When monoclinic Ge4S2SeTe (C2/m, No. 12) is calculated with PET-OMat-S (machine-learned potential), the bulk modulus is 59 GPa.
We ran GGA-PBEsol on cubic ScPtPdIn (F-43m, No. 216) and found that its bulk modulus is 150 GPa.